Crystal  Case  Functional  Remark  Result
methylated amorphous SiO2 with 2.8 Si-CH3/nm² and 1.4 OH/nm² (model of SiOCH)  reaction O-H* + Ge2H6 → O-GeH2(GeH3)* + H2, A = 1.45 nm², P = 10 Pa  transition-state theory on optB88-vdW//r2SCAN+rVV10  not checked against measurements; one patch of a glass that a learned potential made; the slab may have a lower form  decadic logarithm of the rate constant for release of the gaseous product from the surface in s⁻¹ at 250 °C 12.8
a-HfO2 (6.7 OH/nm²)  reaction C6H6N* + H2 → aniline + H* at a full inhibitor layer of aniline (bound by aniline + OH* → C6H6N* + H2O; 4.2 per nm²), A = 1.19 nm², P = 10 Pa  transition-state theory on ωB97M-V//r2SCAN+rVV10  r2SCAN+rVV10 missed its lab check on layers' densities and losses; one patch of a glass that a learned potential made  decadic logarithm of the rate constant for release of the gaseous product from the surface in s⁻¹ at 250 °C 11.7
amorphous Si3N4 with 4.3 NH2 and 4.3 NH per nm²  reaction N-H* + MoCl5 → N-MoCl4* + HCl at a full inhibitor layer of methanesulfonic acid (bound by MeSO3H + NH2* → CH3SO3* + NH3; 3.4 per nm²), less one molecule per cell,, 1.16 nm² cell, gas at 10 Pa  transition-state theory on r2SCAN+rVV10  not checked against measurements; its edge-sharing tetrahedra may be unusually reactive; one patch of a glass that a learned potential made; the slab has a lower form; with estimated vibrations  decadic logarithm of the rate constant for release of the gaseous product from the surface in s⁻¹ at 400 °C 8.4; lg of the reactive collision probability at the surface at 400 °C -4.6
a-Al2O3 (7.2 OH/nm²)  reaction O-H* + PH3 → O-PH2* + H2, A = 1.11 nm², P = 10 Pa  transition-state theory on HSE06-D3(BJ)//r2SCAN+rVV10  not checked against measurements; one patch of a glass that a learned potential made; other bonds change too; the slab has a lower form  decadic logarithm of the rate constant for release of the gaseous product from the surface in s⁻¹ at 250 °C 12.6
H/Si(100)-(2×1) at one H per dimer atom  reaction Si-H* + HfCpCl3 → Si-Cl* + HfH(C5H5)Cl2 (HfCpCl3 = trichloro(cyclopentadienyl)hafnium), A = 1.18 nm², P = 10 Pa  transition-state theory on optB88-vdW//r2SCAN+rVV10  not checked against measurements  decadic logarithm of the rate constant for release of the gaseous product from the surface in s⁻¹ at 250 °C 12.5
amorphous Ta2O5 with 4.7 OH per nm²  reaction O-H* + HfCl4 → O-HfCl3* + HCl at a full inhibitor layer of trimethoxy(propyl)silane (bound by Si(nPr)(OMe)3 + H* → SiC5H13O2* + CH4O; 1.6 per nm²), 1.27 nm² cell, gas at 10 Pa  transition-state theory on r2SCAN+rVV10  not checked against measurements; one patch of a glass that a learned potential made; the slab has a lower form; with estimated vibrations  decadic logarithm of the rate constant for release of the gaseous product from the surface in s⁻¹ at 250 °C 12.2; lg of the reactive collision probability at the surface at 250 °C 0.0
H/Ge(100)-(2×1) at one H per dimer atom  reaction Ge-H* + SiMe3(NMe2) → Ge-SiMe3* + HNMe2 (SiMe3(NMe2) = (dimethylamino)trimethylsilane), A = 1.28 nm², P = 10 Pa  transition-state theory on optB88-vdW//r2SCAN+rVV10  not checked against measurements  decadic logarithm of the rate constant for release of the gaseous product from the surface in s⁻¹ at 250 °C 12.6